{"compound": "InN₈Sc₇", "space_group": "C2/m", "system": "(010) biaxial strain, ε = -1%", "method": "r2SCAN+D3(BJ)-ATM", "hole eff. mass (directional harmonic avg.) [m₀]": 0.429, "energy relative to the unstrained structure [meV atom⁻¹]": 3.536, "mean biaxial stress (tension positive) [GPa]": -5.008}
{"compound": "Hf2ZrSiO8", "space_group": "Amm2", "system": "on the lattice of Hf2ZrTiO8", "method": "mBJ", "hole eff. mass (directional harmonic avg.) [m₀]": 3.342}
{"compound": "Bi₂FeO₆Sc", "space_group": "R3", "method": "DFT-PBE", "hole eff. mass (directional harmonic avg.) [m₀]": 3.356, "largest local magnetic moment (spin contribution) [μ_B]": 3.928}
{"compound": "Ruddlesden-Popper O₄SnSr₂", "space_group": "I4/mmm", "system": "+2% (001) biaxial strain, out-of-plane dimension fixed", "method": "GLLB-SC", "hole eff. mass (directional harmonic avg.) [m₀]": 1.864}
{"compound": "GaInSe₂", "space_group": "P3̄m1", "method": "PBEsol+D3", "hole eff. mass (directional harmonic avg.) [m₀]": 0.131}
{"compound": "NbO₈VW", "space_group": "Cm", "method": "DFT (r2SCAN)", "hole eff. mass (directional harmonic avg.) [m₀]": 2.146}
{"compound": "InN₄Sc₃", "space_group": "P6̄m2", "system": "[112̄0]–[0001] shear strain: +0.75%", "method": "r2SCAN+D3(BJ)", "hole eff. mass (directional harmonic avg.) [m₀]": 0.340, "energy relative to the unstrained structure [meV atom⁻¹]": 0.291, "τ [GPa]": 0.909}
{"compound": "CuKS₃Zr", "space_group": "Cmcm", "system": "+2% (100) biaxial strain, out-of-plane dimension fixed", "method": "DFT-PBE", "remark": "doubtful", "hole eff. mass (directional harmonic avg.) [m₀]": 0.559}
{"compound": "C₃O₈Si", "space_group": "C2", "method": "DFT-PBEsol", "hole eff. mass (directional harmonic avg.) [m₀]": 1.788}
{"compound": "Mo₃O₁₂W", "space_group": "Pm", "method": "rev-vdW-DF2", "hole eff. mass (directional harmonic avg.) [m₀]": 1.756}
{"compound": "GeO₄Zr", "space_group": "P4̄m2", "method": "PBEsol+U", "remark": "doubtful", "hole eff. mass (directional harmonic avg.) [m₀]": 1.546}
{"compound": "OZn", "space_group": "F4̄3m", "method": "BLYP", "hole eff. mass (directional harmonic avg.) [m₀]": 0.383, "lab value": "OZn (P63mc): hole mass 0.59 m_e (overall value)"}